* H$_{3}$PO$_{4}$-mediated Si–O bond scission in the SiO$_{2}$ model cluster SiF$_{3}$-OSi(OH)$_{3}$ in water, explicit solvation by 2 further H2O, 1 mol dm⁻³ etchant, by an associative mechanism: ωB97M-V/SMD//B3LYP-D4 (remark: this method missed its lab check; the vibrations don't confirm a saddle) electronic energy of the fourth saddle point (Si–O dissociation step) relative to the separated-reactant asymptote -28.2 kJ mol⁻¹
* amorphous SiO$_{2}$ slab bearing 4.1 OH per square nanometer of surface, band of the Si-O stretch of OH bonded to Hf and Si (mixed with the torsion of OH bonded to Si; 2 modes per cell) at the reacting site before the step O-H* + O-Hf(OH)3* → (O)2Hf(OH)2* + H2O (earlier: HfCl4 binds at O-H and loses Cl as HCl, then H2O replaces the grafted group's Cl with OH, releasing HCl (three times)), 1.5 nm² supercell: DFT-PBEsol (remark: not checked against measurements; one small patch, and a learned potential made the glass) out-of-plane IR intensity per cell 18 km/mol
* gaseous HfCl4(PMe3), name: tetrachloro(trimethylphosphine)hafnium: binary-encounter-Bethe (BEB) theory on G0W0 levels//ωB97X-D3(BJ) (remark: not checked against measurements) Maxwellian EII rate coefficient at kT_e = 2 eV 6.4e-16 m³/s, Maxwellian EII rate coefficient at kT_e = 3 eV 6e-15 m³/s, Maxwellian EII rate coefficient at kT_e = 5 eV 4.2e-14 m³/s, Maxwellian EII rate coefficient at kT_e = 10 eV 2.2e-13 m³/s
* Nb on Hf's site in amorphous Hf41Si11N48, mean over sites: RPBE on r2SCAN geometries (remark: not checked against measurements; a learned potential made the glass; the electronic state varies in some hops; sites were chosen for an easy hop of the host's atom) migration barrier into a neighboring Hf vacancy 1.57 eV, vacancy-hop activation energy relative to Hf self-diffusion (migration barrier difference minus binding energy) 0.20 eV
* cubic MgSe$_{4}$Zn$_{3}$ (P-43m), O interstitial defect, ordered structure, atoms exchanged with the bulk elements: DFT-HSE06 (remark: a lower state may be missing; not checked against measurements) energy of defect formation with the Fermi level at the gap centre -0.16 eV, favoured charge state with the Fermi energy at the middle of the band gap 0.00 e, formation energy in the +1 charge state with the Fermi level at the valence band maximum -0.29 eV, formation energy in the 0 charge state with the Fermi level at the valence band maximum -0.16 eV, formation energy in the -2 charge state with the Fermi level at the valence band maximum 3.57 eV
* amorphous InGaZnO4 of low density (5.53 g/cm³), O atom (bonded to 3 In and 1 Ga; to 4 In without the defect; 3.84 Å from the defect) at an O vacancy with one H 2.5 Å away (charge -1; as H on metal; the missing O was bonded to 4 In; the metals nearest to the vacant site are In at 1.9 Å, In at 2.0 Å, In at 2.5 Å, In at 2.7 Å and Ga at 3.6 Å): HSE06 on r2SCAN geometries (remark: such values missed their lab check; a learned potential made the glass; metals trap two of the electrons, and in HSE06 such forms are almost never as stable as charge +1; includes a lasting rearrangement of the glass) ¹⁷O QCC (C_Q) 2.22 MHz
* bare Cu2O(111), O atom (bonded to H and C) of intact adsorbed HCOOH, coverage 0.81 per nm²: PBEsol ΔSCF on r2SCAN+rVV10 geometries (remark: not checked against measurements; another termination may be more stable; the surface is metastable, as it has a lower form; partly dissociated, with a bond stretched by over 18%; includes a rearrangement of the slab; less sure, as electrons probably drifted into a level that the hole pulls down) O 1s BE shift (ref. O bound to H and C in HCOOH gas) -2.84 eV
* interstitial H near the interfaces of the ZrO$_{2}$/SiO$_{2}$ stack on Si(001), first SiO$_{2}$/ZrO$_{2}$ interface (no. 2), 0.7 Å into the amorphous SiO$_{2}$, 1 O bonding in the +1 charge state, 2 Zr bonding in the -1 charge state: DFT-HSE06 (remark: one site in one model; its depth differs with its charge; this method missed its lab check; includes rebonding) total mass-weighted displacement, +1/-1 11.7 amu^½ Å